Calculations on S replacing P (S_P) in InAlP₂ [#115] with r2SCAN yield a distance from the S atom to its nearest neighbour, Al (charge -1) of 2.25 Å and a displacement of the S atom from the lattice site (charge -1) of 0.69 Å.